We ran optB88-vdW on monoclinic Na6Si2O7 in P2/c and found that its mean electron mass is 0.47 electron masses.
When monoclinic C5H8O3 in C2/c is calculated with r2SCAN+D3(BJ), the mean electron mass is 3.10 electron masses.
We ran DFT-PBEsol on rhombohedral Na2ScInCl6 in R3 (+2.25% uniaxial strain parallel to [1-100]) (remark: doubtful) and found that its mean electron mass is 4.84 electron masses.
When tetragonal Sr2CdH6 in I4/mmm is calculated with DFT-PBEsol, the mean electron mass is 0.42 electron masses.
We ran hybrid DFT (HSE06) on tetragonal KAlTe2 in P42/m (biaxially strained by +3% in the (001) plane) and found that its mean electron mass is 0.75 electron masses.
We ran rev-vdW-DF2 on orthorhombic SnSi2O6 in C222 (biaxially strained by -1.2% in the (001) plane) and found that its mean electron mass is 0.59 electron masses.
When rhombohedral Sb4Se3Te3 in R-3m is calculated with mTASK, the mean electron mass is 0.18 electron masses.
When ZnSn3O4 in I4mm is calculated with DFT (LDA), the mean electron mass is 0.34 electron masses.